Within PBEsol, AlZrTaO6 (P42nm) is found to have a hole effective mass (harmonic mean over directions) of 1.962 m_0, a Voigt–Reuss–Hill shear modulus of 110.4 GPa, a Hill Young's modulus EH of 283.8 GPa, a C11 of 287.7 GPa and a C12 of 185.5 GPa.
Within HSE06, the (001) facet of Ca2ZnO3 (Immm) (14.5 Å thick) is found to have a computed minimum direct band gap of 2.512 eV.
The point defect O_N (site 1 of 4) in ordered Hf0.125Zr0.875N (P-6m2) (with 12.5% oxygen) was studied in LDA (VWN), where its N(E) within ~0.4 eV of EF equals 0.303 states/eV per atom.
Within r²SCAN, Pb substituting for As in La4BiAs2 (P21/m) (1 in 8) is found to have a cell length a of 4.467 Å, a b-axis length of 14.68 Å, a c-axis length of 7.568 Å, an average bond length at the dopant site (6 nearest neighbors) of 3.190 Å and a change in average atomic volume of 1.859 %.
GdCoSi3 (Fmm2) was studied in PBEsol+SOC, where its net magnetization equals 1.4 Bohr magnetons per atom.
Within HSE06, the (001) surface of MgTi4N5 (Immm) (22.4 Å film) (remark: doubtful: it includes the strain energy of another functional's geometry) is found to have a γ_surf of 3.1 J/m2.
Within PBEsol, the point defect Va_Ga (q = 0) (5-fold site) in Sr2Pt4Ga3As (C222) (relative to the pure elements, supercell of 30 atoms) is found to have an E_f of 2.1 eV.
Within PBEsol, SrZn3Ga9 (P-1) is found to have a N(E) within ~0.4 eV of EF of 0.344 states/eV per atom.
Within r2SCAN+rVV10, the (10-10) facet of Pd5Ni (R32) (8.1 Å thick) is found to have a net magnetization of 0.5 Bohr magnetons per atom.
Within vdW-DF2, the (100) facet of BaRuIrGe2 (I-4m2) (12.8 Å thick) is found to have a work function Φ of 3.5 eV.
Within r2SCAN+SOC, a neutral Ge vacancy (next to 5 Ge and 5 Mo) in TaMo3Ge7Si (Pm) (24-atom cell, from the pure elements) (remark: doubtful: it includes the strain energy of another functional's geometry) is found to have an E_f of 3.3 eV.
The point defect H_i (q = 0) in YHBr2 (R3m) (supercell of 28 atoms) was studied in HSE06+D3(BJ) (remark: doubtful: a hybrid seldom loses a moment, so this one has probably kept a false state from its start), where its computed largest Eg near the Fermi energy equals 4.676 eV, its computed E_gap (HOMO-LUMO) equals 0.000 eV, its total magnetic moment per cell equals 0.000 μ_B and its highest spin magnetic moment among all atomic sites equals 0.000 μ_B.
The point defect Rh_Co (12-fold site) in CrCo5As (P4/mmm) (1/20 substitution) was studied in TM (remark: doubtful: it includes the strain energy of another functional's geometry), where its energy of substitution equals 0.1 eV.
Within LDA, InNiGe (F-43m) is found to have a computed bandgap of 0.0 eV.
Within vdW-DF3-opt1, Te substituting for B in YB6 (Pm-3m) (1 in 24) (remark: doubtful: it includes the strain energy of another functional's geometry) is found to have an energy of substitution of 6.7 eV.
Within LDA, the point defect Va_Se (q = 0) in ordered WSe0.5Te1.5 (P-6m2) (relative to the pure elements, supercell of 48 atoms) (remark: doubtful: it includes the strain energy of another functional's geometry) is found to have an E_f of 4.1 eV.
The point defect B_Ni (q = 0) in LaNi3GaB (P-31m) (relative to the pure elements, supercell of 36 atoms) was studied in PBEsol, where its E_f equals 2.2 eV.
The (101) facet of Ni3AuZn2 (P4/mmm) (8.0 Å thick) was studied in PBEsol, where its work function Φ equals 4.5 eV.
Co2Pd3Pt5Cu6 (P1) was studied in PBEsol, where its net magnetization equals 0.3 Bohr magnetons per atom.
Within GFN1-xTB (tight binding), the point defect Va_S (q = 0) (site 3 of 3) in NbW3S3Se5 (Pm) (supercell of 24 atoms) is found to have a N(E) within ~0.4 eV of EF of 0.409 states/eV per atom.
The (001) facet of ordered RhAs0.5Sb0.5 (P21/c) (14.4 Å thick) was studied in r2SCAN+SOC, where its work function Φ equals 4.8 eV.
The (100) facet of V3Cu (Cmmm) (9.2 Å thick) was studied in optB88-vdW, where its computed bandgap equals 0.0 eV.
Sb substituting for Te in HgGa2Se2Te2 (C2) (1 in 10) was studied in PBEsol (remark: doubtful: the moment doesn't fit the electron count, so bands are partly filled on this k-mesh), where its total magnetic moment per cell equals 0.654 μ_B and its highest spin magnetic moment among all atomic sites equals 0.131 μ_B.
Within vdW-DF, the (001) facet of vanadium metal (Fd-3m) (4.6 Å thick) is found to have a N(E) within ~0.2 eV of EF of 1.468 states/eV per atom.